DFT results

formula, space group, system, method, largest displacement of a host atom [Å]
L12 Pt3V, -, "point defect H_i^×, 32 atoms/cell", PBE, 0.080
Ge2Si, P3m1, "point defect Si_i^×, 36 atoms/cell", PBE, 2.259
WC-type NbN, P-6m2, "point defect N_i^×, 36 atoms/cell", PBE, 0.628
TaScC2, R-3m, "point defect N_i^×, 28 atoms/cell", PBEsol, 0.185
ZnCdMg2O4, P4/mmm, "point defect F_i^×, 32 atoms/cell", r²SCAN, 1.244
GaAlIn4N6, Cm, "point defect N_i^×, 36 atoms/cell", PBE, 0.607
β-Li3PO4, -, "point defect Li_i^×, 32 atoms/cell", PBE, 1.540
VAlC2, R3m, "point defect Al_i^×, 28 atoms/cell", PBEsol, 0.206
MgKP, P4/nmm, "point defect P_i^×, 24 atoms/cell", PBEsol, 1.107
TiVCN, R3m, "neutral H interstitial, 28-atom cell", PBE, 0.195
galena (PbS), -, "point defect Cu_i^×, 32 atoms/cell", PBE, 0.309
SnTlCsF6, P3m1, "point defect F_i^×, 27 atoms/cell", PBE, 0.968
rutile-type RuO2, -, "point defect O_i^×, 24 atoms/cell", PBEsol, 0.679
hexagonal HfB2, -, "point defect H_i^×, 24 atoms/cell", r²SCAN, 0.057
SnInLa4Ge4, P4/m, "point defect Sn_Ge^×, 30 atoms/cell", PBE, 0.094
O3-CoLiO2, -, "point defect O_i^×, +2% biaxial strain in the (0001) plane, 28-atom supercell", PBE, 0.574
Al5Co2, P63/mmc, "point defect Co_i^×, 28 atoms/cell", r²SCAN, 0.128
calcite-type CrBO3, -, "point defect O_i^×, 40 atoms/cell", PBEsol, 0.742
Cs2HF, R-3m, "point defect Cu_i^×, 28 atoms/cell", PBEsol, 0.898
Nb2CN, R-3m, "point defect B_i^×, 28 atoms/cell", PBEsol, 0.633
Ta4Co2N, Fd-3m, "neutral B interstitial, 28-atom cell", PBE, 0.098
FeB-type TiSi, -, "point defect C_i^×, 32 atoms/cell", r²SCAN, 0.175
ZnAgLi6, R-3m, "point defect Li_i^×, 32 atoms/cell", PBEsol, 1.426
InNb2C MAX phase, -, "point defect N_i^×, 32 atoms/cell", PBE, 0.203
AlN, F-43m, "point defect N_i^×, 54 atoms/cell", PBEsol, 0.562
ferroelectric NbLiO3, -, "point defect Li_i^×, 40 atoms/cell", PBE, 0.436
MoSeS, P-3m1, "point defect H_i^×, (0001) biaxial strain ε = +3.6% (indexed on the ordered crystal's axes), 24 atoms per cell", rev-vdW-DF2, 0.033
HfGeSi4N8, I-4, "point defect O_i^×, 28 atoms/cell", PBEsol, 0.499
YNbO4, P21, "neutral Li interstitial, 24-atom cell", r²SCAN, 0.156
W3NbS2Se6, P1, "point defect O_i^×, 24 atoms/cell", PBE+D3(BJ), 0.109
ordered AlSb0.75As0.25, P-43m, "point defect O_i^×, 32 atoms/cell", PBEsol, 0.559
MoWSeTe3, P3m1, "point defect O_i^×, 24 atoms/cell", rev-vdW-DF2, 0.577